Simulation summary

crystal, space group, case, theory, remark, maximum zone-center phonon frequency (no LO-TO splitting) [cm⁻¹]
CsCl-type PdLi, Pm3̄m, (001)-plane biaxial strain: +1%, PBEsol, without LO-TO splitting, 396
Cd2SnMgO4, P4mm, -, PBE, without LO-TO splitting, 586